ωB97X-D3(BJ) gives gaseous SiF2BrI⁻ (doublet, anion of: bromodifluoroiodosilane) an integrated spin density on the Br atom (Hirshfeld partitioning) of 0.20 and an integrated spin density on the I atom (Hirshfeld partitioning) of 0.29.